Formula	Symmetry	Case	Functional	Remark	Substitution energy E_sub [eV]
In₃PdIrTi₃	P6̄	Mo substituting for Ti, sublattice concentration 1/9	HSE06	-	1.73
PtCs₃O₄	I4/mmm	F substituting for O, sublattice concentration 1/16	r2SCAN	-	-2.93
In₃NP₂	I4̄m2	S substituting for P, sublattice concentration 1/10	MACE-MPA-0 (machine-learned potential)	-	-0.63
TaNb2MoGe8	Pm	Al substituting for Ge (site 1 of 8), 1 in 16	r2SCAN+SOC	doubtful: it includes the strain energy of another functional's geometry	0.59
Ru₂YCP	C2/c	La substituting for Y, sublattice concentration 1/6	SevenNet-0 (machine-learned potential)	-	0.22
Pd2TlSe3	P-3m1	Pb substituting for Tl, 1 in 6	PBEsol	-	0.10
Sc2AlSi2	C2/m	Sb substituting for Si, 1 in 12	r2SCAN+rVV10+SOC	doubtful: it includes the strain energy of another functional's geometry	0.65
AlAu₂Zr₃	Fd3̄m	Cu substituting for Au, sublattice concentration 1/8	HSE06	doubtful: it includes the strain energy of another functional's geometry	0.72
SnPd₇	Fm3̄m	Sb substituting for Sn, sublattice concentration 1/4	BEEF-vdW	-	0.22
Sn₂Si₅	P1	P substituting for Si (site 7 of 10), sublattice concentration 1/20	r2SCAN	-	0.42
magnesium aluminum oxide	I4₁/amd	Cr substituting for Mg, sublattice concentration 1/4	PBEsol	-	4.33
AgZr₂S₄	Fd3̄m	N substituting for S, sublattice concentration 1/32	PBEsol	-	0.44